First-principles data

When initially bare Ir(111), after adsorbing 5.2 H per nm² (0.76 nm² cell) is calculated with r2SCAN+rVV10, the number of broken back bonds in the cell is 0.0.
When the gas-phase dissociative ionization e⁻ + Ru(MeCp)H → RuH⁺ + MeCp + 2 e⁻ is calculated with ωB97M-V//ωB97X-D3(BJ) (remark: not checked against measurements; a ground state's spin is unsure), the thermochemical threshold energy at 0 K is 11.95 eV.
When the gas-phase dissociative electron attachment e⁻ + ScBr → Sc + Br⁻ is calculated with B2GP-PLYP-D3(BJ)//ωB97X-D3(BJ) (remark: not checked against measurements; a ground state's spin is unsure), the thermochemical threshold energy at 0 K is 0.58 eV.
We ran HSE06 on r2SCAN geometries on a Ga atom (neighbours O at 1.84, 1.84, 1.89 and 2.08 Å; nearest metal Ga at 2.89 Å; 2.14 Å from the defect) at an O vacancy (charge +1; the missing O was bonded to 1 In, 1 Ga and 1 Zn; nearest metals In at 2.0 Å, Ga at 2.1 Å, Zn at 2.2 Å, Ga at 3.3 Å and Ga at 3.7 Å) in a-In–Ga–Zn–O with cation ratio In:Ga:Zn = 1:4:1 (remark: a learned potential made the glass; this form is never the stable one in HSE06) and found that its net s spin on the atom (in its PAW sphere) is 0.008 electrons, its net p spin on the atom (in its PAW sphere) is 0.013 electrons and its net d spin on the atom (in its PAW sphere) is 0.007 electrons.
We ran rev-vdW-DF2 on the reaction CHNH2* → CHNH* + H* on Al-terminated θ-CuAl2(001) (remark: not checked against measurements) and found that its reaction energy (each species adsorbed separately) is 0.43 eV.
When the reaction Cu* + CH3COOH(g) → Cu(CH3COO)* + 0.5 H2(g) at the added Cu atom (originally bonded to 3 Cu) on Cu(111) + adatom (1.37 nm² surface cell) is calculated with r2SCAN+rVV10 (remark: not checked against measurements), the reaction energy of the ligand's uptake is -1.21 eV.
When SiI2 on the Co/Si-terminated (100) surface of CoSi is calculated with optB88-vdW//rev-vdW-DF2 (remark: the same calculation in rev-vdW-DF2 missed its lab check; some starts fell apart, so it may be short-lived), the adsorption energy (negative if bound) is -3.42 eV and the formation energy (against HI(g), SiH4(g) and H2(g)) is -3.55 eV.
We ran rev-vdW-DF2 on the band of the bend of CH bonded to two C (the 6th highest in wavenumber of 7 such; one mode per cell) at the reacting site after the step O-H* + Hf(MeCp)2Me(OMe) → O-Hf(MeCp)2(OMe)* + CH4 on hydroxyl-covered (0001) face of alpha-Al2O3 with 15.3 bridged OH groups/nm² (cell area 1.4 nm²) (remark: such values missed their lab check in r2SCAN+rVV10; the product may have lower forms) and found that its harmonic wavenumber is 782 cm-1.